Simulation summary

[PBEsol+D3] Sr₄O₃F₂ (C2/m, no. 12): calculated direct band gap = 3.686 eV